isolated slab with 8 metal-atom layers built from bulk P21/c HfO2 in the (011) orientation, O-to-N exchange at 3:2, 1× per face per 37 Å² cell by one-shot HSE06 on r2SCAN+rVV10 orbitals and geometries (remark: not checked against measurements) -> shift in bulk-based ionization potential from the bare-slab value (averaged over both surfaces) -1.02 eV
a free-standing (100) film of 6 cation layers cut from antipolar orthorhombic (Pbca) Hf0.5Zr0.5O2, indexed on a 10.0 × 5.2 × 5.1 Å cell, Hf and Zr in alternate planes, with 2 H2O taken up on each face per 27 Å² cell by HSE06 on r2SCAN+rVV10 geometries (remark: not checked against measurements; the bare film is only metastable; sensitive to the arrangement of H) -> shift in bulk-based ionization potential from the bare-slab value (averaged over both surfaces) -0.45 eV